rhombohedral MgCd$_{2}$ZnS$_{4}$ (space group R3m, No. 160), (11-20) slab, 4.0 Å thin film
functional: r2SCAN+SOC
remark: doubtful: it includes the strain energy of another functional's geometry
surface energy: 0.41 J m-2

CdO (space group Fm-3m), Ga substituting for Cd, 1 in 16
functional: PBEsol
density of electronic states g(E) within roughly 0.4 eV on either side of the Fermi level: 0.038 states/eV per atom

Magnéli phase Ti$_{5}$O$_{9}$
functional: r2SCAN+D3(BJ)-ATM
density of electronic states g(E) within roughly 0.4 eV on either side of the Fermi level: 0.415 states/eV per atom
spin polarisation near the Fermi level: 58.70 %
highest spin magnetic moment among all atomic sites: 0.452 μ_B

corundum-type Ti2O3 (space group R-3c), V substituting for Ti, 1 in 16
functional: r2SCAN
unit-cell edge length a: 5.079 Å
c: 13.84 Å
average nearest-neighbor distance at the 6-coordinate dopant site: 2.064 Å
volume change per atom: -0.134 %

orthorhombic Mg$_{2}$Zn$_{3}$Ga$_{4}$ (space group Fmmm, No. 69), (110) slab, 6.6 Å thin film
functional: r2SCAN
remark: doubtful: the cells may differ in a second way, such as a distortion that only some of them made, so their differences needn't come from the stated change
WF: 4.17 eV

tetragonal AgZn$_{2}$GaSe$_{4}$ (space group I-42m, No. 121), phosphorus at the selenium position (P$_{Se}$), 1 out of 16
functional: HSE06
remark: doubtful: it includes the strain energy of another functional's geometry
substitution energy: 2.12 eV

trigonal Ba$_{3}$MnSb$_{2}$O$_{6}$ (space group P-3m1, No. 164), (10-10) slab, 5.0 Å thin film
functional: HSE06
net magnetic moment μ: 0.25 μB per atom

orthorhombic Ba$_{3}$Ti$_{2}$PbO$_{9}$ (space group Amm2, No. 38), neutral interstitial lead (Pb$_{i}$), periodic cell with 30 atoms
functional: r2SCAN+rVV10
remark: doubtful: the moment doesn't fit the electron count, so bands are partly filled on this k-mesh
total spin moment per cell: 0.889 μ_B
highest spin magnetic moment among all atomic sites: 0.132 μ_B

monoclinic NaInSeTe (space group Cc, No. 9), antimony at the tellurium position (Sb$_{Te}$), 1 out of 8
functional: r2SCAN
remark: doubtful: it includes the strain energy of another functional's geometry
substitution energy: 1.73 eV

NbCo5 (space group Cmmm), (100) surface, 7.1 Å film
functional: PBEsol
surface energy: 3.02 J m-2

hexagonal Nb$_{5}$Ge$_{3}$, neutral niobium vacancy (V$_{Nb}$) (8-fold site), periodic cell with 32 atoms
functional: r2SCAN-L
density of electronic states g(E) within roughly 0.4 eV on either side of the Fermi level: 0.666 states/eV per atom

tetragonal Ba$_{2}$ScO$_{4}$ (space group I4/mmm, No. 139), (001) slab, 19.8 Å thin film
functional: AM05
WF: 3.56 eV